| Crystal | Space group | Case | Functional | Remark | Result |
|---|---|---|---|---|---|
| BaTaSbO6 | P-31c, no. 163 | at 300 K | r²SCAN | - | lattice thermal conductivity 4.4 W/(m K); isotopically pure lattice thermal conductivity 4.4 W/(m K); lattice thermal conductivity in 100 nm grains 3.4 W/(m K); lattice thermal diffusivity 2.2 mm²/s; isochoric heat capacity 1.99 MJ/(m³ K); heat capacity weighted anharmonic linewidth percent of frequency 1.5 |
| silver nickel ruthenium oxide AgNi2RuO6 | R3, no. 146 | - | r2SCAN+U and HSE06 | - | electronic permittivity 17.7; ionic permittivity 9.95; refractive index 4.21; birefringence 0.037; reflectance below the gap 0.380; electronic polarisability 21.6 Å³ per formula unit |
| KCdAu3(CN)6 | P312, no. 149 | - | r²SCAN | - | vibrational free energy (50 K) 85 meV/atom; vibrational free energy (100 K) 80 meV/atom; vibrational free energy (200 K) 62 meV/atom; vibrational free energy (298 K) 36 meV/atom; vibrational free energy (600 K) -79 meV/atom; vibrational free energy (1000 K) -285 meV/atom |
| rubidium disulfide (Rb2S2) | Immm, no. 71 | at 300 K | r2SCAN+rVV10 | - | median speed (heat carriers along the worst direction) 1.2 km/s; median lifetime (heat carriers along the worst direction) 15 ps |
| BaAgAuSiTe4 | C2, no. 5 | - | HSE06+SOC | - | undoped conductivity over relaxation time (best conducting, 300 K) 0.00032 ×10¹⁸ per Ω m s; undoped conductivity over relaxation time (best conducting, 600 K) 0.061 ×10¹⁸ per Ω m s; undoped conductivity over relaxation time (best conducting, 900 K) 0.43 ×10¹⁸ per Ω m s; undoped conductivity over relaxation time (second, 300 K) 0.00027 ×10¹⁸ per Ω m s; undoped conductivity over relaxation time (second, 600 K) 0.051 ×10¹⁸ per Ω m s; undoped conductivity over relaxation time (second, 900 K) 0.36 ×10¹⁸ per Ω m s |
| cesium aluminum molybdate (CsAlMo2O8) | P-3m1, no. 164 | hole carriers | r2SCAN+SOC | - | Seebeck coefficient at 300 K (doping 1e+18 per cm³) 659 μV/K; Seebeck coefficient at 300 K (doping 1e+19 per cm³) 461 μV/K; Seebeck coefficient at 300 K (doping 1e+20 per cm³) 264 μV/K; Seebeck coefficient at 300 K (doping 1e+21 per cm³) 104 μV/K |
| PtGeS | Pca21, no. 29 | at 600 K | r²SCAN | - | lattice thermal conductivity within one 100 nm grain (a) 6.4 W/(m K); lattice thermal conductivity within one 100 nm grain (b) 5.1 W/(m K); lattice thermal conductivity within one 100 nm grain (c) 7.1 W/(m K) |
| cesium copper fluoride CsCuF4 | I4/mcm, no. 140 | - | r²SCAN | has imaginary modes; without LO-TO splitting | top optical phonon 675 cm-1 |